DFT results

At the r2SCAN+rVV10 level, Mn_4 cluster supported on a MoS2 monolayer (lowest heaped or upright form) (remark: its magnetic state differs between methods) shows a smallest Mn-Mn separation within the cluster of 2.61 Å, a d_min(S_surf) of 2.27 Å, a qB(cluster) of 1.89 e, a Σm_Hirshfeld over the cluster atoms (spin only) of 0.9 μ_B and an E_adh (vs. isolated cluster at its as-adsorbed geometry, positive if bound) of 2.90 eV.
At the r2SCAN+rVV10 level, Mn3 cluster adsorbed on clean GaN(10-10) (lowest flat-lying form) shows a smallest Mn-Mn separation within the cluster of 2.89 Å, a d_min(N_surf) of 2.02 Å, a qB(cluster) of 1.43 e, a Σm_Hirshfeld over the cluster atoms (spin only) of 5.0 μ_B and an E_adh (vs. isolated cluster at its as-adsorbed geometry, positive if bound) of 6.62 eV.
At the r2SCAN+rVV10 level, a 3-atom Mn cluster on bare TiN(100) (lowest flat-lying form) (remark: its magnetic state differs between methods) shows a smallest Mn-Mn separation within the cluster of 2.69 Å, a d_min(N_surf) of 1.98 Å, a qB(cluster) of 0.47 e, a Σm_Hirshfeld over the cluster atoms (spin only) of 13.2 μ_B and an E_adh (vs. isolated cluster at its as-adsorbed geometry, positive if bound) of 5.40 eV.
At the r2SCAN+rVV10 level, a 5-atom Mn cluster on monolayer WSe2 (lowest flat-lying form) (remark: the program warned about an electronic state; its magnetic state differs between methods) shows a smallest Mn-Mn separation within the cluster of 2.59 Å, a d_min(Se_surf) of 2.58 Å, a qB(cluster) of 1.46 e, a Σm_Hirshfeld over the cluster atoms (spin only) of 4.6 μ_B and an E_adh (vs. isolated cluster at its as-adsorbed geometry, positive if bound) of 2.56 eV.
At the r2SCAN+rVV10 level, Mn_4/h-BN monolayer (lowest heaped or upright form) shows a smallest Mn-Mn separation within the cluster of 2.74 Å, a d_min(N_surf) of 3.57 Å, a qB(cluster) of 0.10 e, a Σm_Hirshfeld over the cluster atoms (spin only) of 19.7 μ_B and an E_adh (vs. isolated cluster at its as-adsorbed geometry, positive if bound) of 0.45 eV.
At the DFT-PBEsol level, the clean distorted cubic TaN(100) surface with an adsorbed Mn_3 cluster (lowest heaped or upright form) (remark: a soft, vacancy-free slab, unlike the real crystal) shows a smallest Mn-Mn separation within the cluster of 2.20 Å, a d_min(N_surf) of 1.98 Å, a qB(cluster) of 0.16 e, a Σm_Hirshfeld over the cluster atoms (spin only) of 8.7 μ_B and an E_adh (vs. isolated cluster at its as-adsorbed geometry, positive if bound) of 4.65 eV.